DFT results

formula; symmetry; case; functional; remark; result
GeNb2SiSb2; P-4m2; -; r2SCAN+D3(BJ); -; volume 18 Å³/atom
tetragonal AuZn2Zr3; P4mm; -; DFT-PBEsol; -; phonon-limited resistivity at 300 K 52 μΩ cm
orthorhombic GeNi2Sc2; Immm; +1% biaxial strain in the (010) plane; AM05; -; density of states within about 0.2 eV of the Fermi level 0.777 states/eV per atom
tetragonal Mg3Zr; P4/mmm; -; DFT-HSE06; -; "density of states within about 0.2 eV of the Fermi level 0.468 states/eV per atom; mean Fermi velocity 6.599 10⁵ m/s"
tetragonal ordered In0.8Al0.2P0.8As0.2; I-4m2; at 1 GPa; GFN1-xTB (tight binding); -; lowest optical phonon at the zone centre (negative if imaginary) 28.65 cm⁻¹
PbSiO3; Pm-3m; -4.5% biaxial strain in the (001) plane; DFT-HSE06; -; calculated band gap 2.6 eV
tetragonal P2Ru2Sr; I4/mmm; -; DFT (LDA); -; volume 17 Å³/atom
cubic C4Hf3V; Pm-3m; -; DFT-HSE06; without LO-TO splitting; top optical phonon 633 cm-1
rhombohedral AsCd2O6Y; R3; -; DFT-HSE06; -; lowest optical phonon at the zone centre (negative if imaginary) 83.32 cm⁻¹
In2Al2As3Bi; R3m; -; DFT-r2SCAN; -; lowest optical phonon at the zone centre (negative if imaginary) 21.80 cm⁻¹
trigonal Mn2Sb2Yb; P-3m1; -; PBEsol+SOC; "not the ground state; 4f moments left out"; net moment 1.8 μB/atom
CaInGe; C2/m; on the lattice of SrInGe; DFT-HSE06; -; calculated band gap 0.0 eV